the (10-10) BaSn<sub>2</sub>Te<sub>3</sub> surface (space group P-3m1, No. 164) (15.9 Å film) was studied in DFT-HSE06 (remark: doubtful: it includes the strain energy of another functional's geometry), where its surface formation energy equals 0.30 J/m².
the (110) Ca<sub>2</sub>YAg surface (space group P4mm, No. 99) (10.3 Å film) was studied in MACE-MPA-0 (machine-learned potential), where its surface formation energy equals 0.55 J/m².
the (110) WRuGe<sub>2</sub> surface (space group Fm-3m, No. 225) (6.5 Å film) was studied in DFT-r2SCAN, where its surface formation energy equals 1.13 J/m².
the (010) Hf<sub>2</sub>TiN surface (space group Immm, No. 71) (6.1 Å film) was studied in DFT-HSE06 (remark: doubtful: it includes the strain energy of another functional's geometry), where its surface formation energy equals 2.02 J/m².
Within DFT-r2SCAN, the (11-20) HfPo surface (space group P6<sub>3</sub>/mmc, No. 194) (9.3 Å film) is found to have a surface formation energy of 0.63 J/m².
the (100) SrAu<sub>2</sub>SnS<sub>4</sub> surface (space group I222, No. 23) (6.5 Å film) was studied in vdW-DF2 (remark: doubtful: it includes the strain energy of another functional's geometry), where its surface formation energy equals 0.37 J/m².
the (100) Cd<sub>5</sub>OS<sub>4</sub> surface (space group I-4m2, No. 119) (8.1 Å film) was studied in r²SCAN+D3(BJ) (remark: doubtful: the cells may differ in a second way, such as a distortion that only some of them made, so their differences needn't come from the stated change), where its surface formation energy equals 0.62 J/m².
Within DFT-HSE06, the (110) WCo<sub>2</sub>Al surface (space group P4/mmm, No. 123) (7.6 Å film) (remark: doubtful: it includes the strain energy of another functional's geometry) is found to have a surface formation energy of 3.24 J/m².